Calculated properties

## Zn2IrTi2 (Cmmm)
r²SCAN results
titanium 3d density of states at the Fermi energy per eV per titanium atom: 0.91
iridium 5d density of states at the Fermi energy per eV per iridium atom: 0.33
zinc 3d density of states at the Fermi energy per eV per zinc atom: 0.013

## Zn15Au2Ba2 (R-3m)
r²SCAN results
barium 5d density of states at the Fermi energy per eV per barium atom: 1.00
gold 5d density of states at the Fermi energy per eV per gold atom: 0.072
zinc 3d density of states at the Fermi energy per eV per zinc atom: 0.008

## Ba3AgPdO6 (R-3c)
r²SCAN results
silver 4d density of states at the Fermi energy per eV per silver atom: 1.08
barium 5d density of states at the Fermi energy per eV per barium atom: 0.042
palladium 4d density of states at the Fermi energy per eV per palladium atom: 0.28
oxygen 2p density of states at the Fermi energy per eV per oxygen atom: 0.41

## AlAg2Li (Fm-3m)
r²SCAN results
silver 4d density of states at the Fermi energy per eV per silver atom: 0.057
aluminum 3p density of states at the Fermi energy per eV per aluminum atom: 0.58

## Sc5Ag4Ga (P4/mmm)
r²SCAN results
scandium 3d density of states at the Fermi energy per eV per scandium atom: 0.91
silver 4d density of states at the Fermi energy per eV per silver atom: 0.068
gallium 4s density of states at the Fermi energy per eV per gallium atom: 0.023
gallium 4p density of states at the Fermi energy per eV per gallium atom: 0.27

## Ti3CoTe6 (R-3)
r²SCAN results
cobalt 3d density of states at the Fermi energy per eV per cobalt atom: 0.32
titanium 3d density of states at the Fermi energy per eV per titanium atom: 1.19
tellurium 5s density of states at the Fermi energy per eV per tellurium atom: 0.011
tellurium 5p density of states at the Fermi energy per eV per tellurium atom: 0.14

## SnY2Se (R-3m)
r2SCAN+rVV10 results
yttrium 4d density of states at the Fermi energy per eV per yttrium atom: 0.29
tin 5s density of states at the Fermi energy per eV per tin atom: 0.001
tin 5p density of states at the Fermi energy per eV per tin atom: 0.32
selenium 4p density of states at the Fermi energy per eV per selenium atom: 0.049

## AuPdGdSi2 (I-4m2)
r²SCAN results
gadolinium 5d density of states at the Fermi energy per eV per gadolinium atom: 0.45
gadolinium 4f density of states at the Fermi energy per eV per gadolinium atom: 0.043
palladium 4d density of states at the Fermi energy per eV per palladium atom: 0.22
gold 5d density of states at the Fermi energy per eV per gold atom: 0.098
silicon 3p density of states at the Fermi energy per eV per silicon atom: 0.24

## Ga3Cu4MgSr2 (P-4m2)
r²SCAN results
strontium 4d density of states at the Fermi energy per eV per strontium atom: 0.64
copper 3d density of states at the Fermi energy per eV per copper atom: 0.13
gallium 4s density of states at the Fermi energy per eV per gallium atom: 0.054
gallium 4p density of states at the Fermi energy per eV per gallium atom: 0.84

## Rh9LaBa2 (R-3m)
r²SCAN results
barium 5d density of states at the Fermi energy per eV per barium atom: 0.20
lanthanum 5d density of states at the Fermi energy per eV per lanthanum atom: 0.30
lanthanum 4f density of states at the Fermi energy per eV per lanthanum atom: 0.062
rhodium 4d density of states at the Fermi energy per eV per rhodium atom: 1.02

## TiHfGe2Sb2 (P4mm)
r²SCAN results
hafnium 5d density of states at the Fermi energy per eV per hafnium atom: 0.54
titanium 3d density of states at the Fermi energy per eV per titanium atom: 0.77
germanium 4s density of states at the Fermi energy per eV per germanium atom: 0.018
germanium 4p density of states at the Fermi energy per eV per germanium atom: 0.14
antimony 5s density of states at the Fermi energy per eV per antimony atom: 0.011
antimony 5p density of states at the Fermi energy per eV per antimony atom: 0.22

## GaInRh (P-62m)
r²SCAN results
rhodium 4d density of states at the Fermi energy per eV per rhodium atom: 0.31
indium 5s density of states at the Fermi energy per eV per indium atom: 0.048
indium 5p density of states at the Fermi energy per eV per indium atom: 0.20
gallium 4s density of states at the Fermi energy per eV per gallium atom: 0.060
gallium 4p density of states at the Fermi energy per eV per gallium atom: 0.22